Calculated properties

When Tl6Au5Te6 (P-1) is calculated with r2SCAN+rVV10, the density is 9.55 g/cm³, the cohesive energy is 3.03 eV/atom and the states at Fermi level is 0.255 per eV per atom.